First-principles data

| Crystal | Space group | System | Theory | Remark | Result |
|---|---|---|---|---|---|
| Ni3Se2S | P6_3/mmc | double counting: following, kelvin: 600 | PBEsol+DMFT at 600 K | - | magnetic-ion PDOS normalized to the total DOS at the poorer DMFT gap edge (0 when the gap is absent or determined by a wide band) 0.0 % |
| MnB2O4 | I-4 | double counting: following, kelvin: 600 | PBEsol+DMFT at 600 K | - | magnetic-ion PDOS normalized to the total DOS at the poorer DMFT gap edge (0 when the gap is absent or determined by a wide band) 58 %; mean persistent Mn moment (DMFT) 4.9 μB |
| dysprosium iron germanide DyFeGe2 | P2_1/m | - | PBEsol+DMFT at 600 K with a fixed double counting | 4f levels left out | magnetic-ion PDOS normalized to the total DOS at the poorer DMFT gap edge (0 when the gap is absent or determined by a wide band) 0.0 % |
| manganese(II,III) oxide | I4_1/amd | double counting: following, kelvin: 600 | PBEsol+DMFT at 600 K | - | magnetic-ion PDOS normalized to the total DOS at the poorer DMFT gap edge (0 when the gap is absent or determined by a wide band) 61 %; mean persistent Mn moment (DMFT) 4.2 μB |
| chromium nickel silicide Cr3Ni2Si | I4_1/a | double counting: fixed, kelvin: 600 | PBEsol+DMFT at 600 K with a fixed double counting | - | magnetic-ion PDOS normalized to the total DOS at the poorer DMFT gap edge (0 when the gap is absent or determined by a wide band) 0.0 % |
| lanthanum iron bromide LaFeBr | P-3m1 | double counting: following, kelvin: 600 | PBEsol+DMFT at 600 K | - | magnetic-ion PDOS normalized to the total DOS at the poorer DMFT gap edge (0 when the gap is absent or determined by a wide band) 0.0 % |
| nickeline (NiAs) | P63/mmc | double counting: fixed, kelvin: 600 | PBEsol+DMFT at 600 K with a fixed double counting | - | magnetic-ion PDOS normalized to the total DOS at the poorer DMFT gap edge (0 when the gap is absent or determined by a wide band) 0.0 % |
| Cr3GeN | P-42_1m | double counting: fixed, kelvin: 600 | PBEsol+DMFT at 600 K with a fixed double counting | - | magnetic-ion PDOS normalized to the total DOS at the poorer DMFT gap edge (0 when the gap is absent or determined by a wide band) 0.0 % |
| LuCo4Au | F-43m | double counting: fixed, kelvin: 600 | PBEsol+DMFT at 600 K with a fixed double counting | - | magnetic-ion PDOS normalized to the total DOS at the poorer DMFT gap edge (0 when the gap is absent or determined by a wide band) 0.0 %; mean persistent Co moment (DMFT) 0.8 μB |
| manganese nickel copper hydride MnNi6CuH2 | Fm-3m | double counting: fixed, kelvin: 600 | PBEsol+DMFT at 600 K with a fixed double counting | - | magnetic-ion PDOS normalized to the total DOS at the poorer DMFT gap edge (0 when the gap is absent or determined by a wide band) 0.0 % |
| Co-Ni compound Co4Ni | R-3m | double counting: fixed, kelvin: 600 | PBEsol+DMFT at 600 K with a fixed double counting | - | magnetic-ion PDOS normalized to the total DOS at the poorer DMFT gap edge (0 when the gap is absent or determined by a wide band) 0.0 %; mean persistent Co moment (DMFT) 1.2 μB |
| Cu2Mn3O8 | C2/m | double counting: following, kelvin: 600 | PBEsol+DMFT at 600 K | - | magnetic-ion PDOS normalized to the total DOS at the poorer DMFT gap edge (0 when the gap is absent or determined by a wide band) 43 % |
| Zr-Mn-Ir compound ZrMnIr2 | Fm-3m | double counting: fixed, kelvin: 600 | PBEsol+DMFT at 600 K with a fixed double counting | - | magnetic-ion PDOS normalized to the total DOS at the poorer DMFT gap edge (0 when the gap is absent or determined by a wide band) 0.0 % |
| iron manganese silicide Fe2MnSi | Fm-3m | double counting: fixed, kelvin: 600 | PBEsol+DMFT at 600 K with a fixed double counting | - | magnetic-ion PDOS normalized to the total DOS at the poorer DMFT gap edge (0 when the gap is absent or determined by a wide band) 0.0 % |
| barium molybdenum technetium oxide Ba5Mo2Tc2O15 | P-3m1 | double counting: following, kelvin: 600 | PBEsol+DMFT at 600 K | - | magnetic-ion PDOS normalized to the total DOS at the poorer DMFT gap edge (0 when the gap is absent or determined by a wide band) 24 % |
| niobium chromium boride Nb2CrB6 | P6/mmm | double counting: fixed, kelvin: 600 | PBEsol+DMFT at 600 K with a fixed double counting | - | magnetic-ion PDOS normalized to the total DOS at the poorer DMFT gap edge (0 when the gap is absent or determined by a wide band) 0.0 % |